Computed values

Calculations on La<sub>5</sub>RhTe<sub>4</sub> (space group P4/nmm) with r2SCAN+rVV10 yield a volume of 32.6 Å³/atom. With r²SCAN, we obtain for Ru2Si (space group P-62m) a formation energy of -0.33 eV/atom. Calculations on CoOsSiP<sub>7</sub> (space group Pc) with r²SCAN yield a bulk modulus of 144 GPa. With HSE06, we obtain for NiGe<sub>64</sub> (space group R-3m) a computed band gap of 0.49 eV. Calculations on Ta<sub>8</sub>W (space group I4/mmm) with r2SCAN+rVV10 yield a mean linear thermal expansion at 300 K in the full quasi-harmonic approximation by r2SCAN of 6.3 10⁻⁶/K and a share of the positive part of the expansion at 300 K that modes with a negative Grüneisen parameter cancel, by r2SCAN of 0.00 %. With r2SCAN+rVV10, we obtain for Sn<sub>2</sub>GeS<sub>3</sub> (space group Pmn2<sub>1</sub>) a formation energy of -0.44 eV/atom. With r²SCAN, we obtain for Hf<sub>4</sub>Cu<sub>3</sub>Sb (space group I4/mmm) a magnetic moment of 0.00 μB/atom. Calculations on PbMgO<sub>3</sub> (space group R-3) with r²SCAN yield a computed band gap of 1.53 eV. Calculations on Ba<sub>3</sub>(AsO<sub>4</sub>)<sub>2</sub> (0001) (space group R-3m) with DD-RSH-CAM, as a correction to r2SCAN yield an ionisation energy by DD-RSH-CAM of 6.91 eV and an electron affinity by DD-RSH-CAM of -1.41 eV. Calculations on BeGa<sub>2</sub>SiN<sub>4</sub> (space group Pc) with r²SCAN yield a bulk modulus of 215 GPa. Calculations on half-Heusler ZrNiSb with r²SCAN yield a formation energy of -0.69 eV/atom. Calculations on H<sub>i</sub> in Ta<sub>3</sub>Ru (space group Pm-3n) with r²SCAN yield a binding energy of one added H atom of 0.07 eV, a volume that one added H atom takes up of 2.5 Å³ and a change of the cell's net moment with one H atom added of 0.00 μB.